C5H10Cl2CuN4 (P-1) by r2SCAN+rVV10 => hole eff. mass (8° from bc-plane normal) 22 m0, hole eff. mass (9° from [011]) 33 m0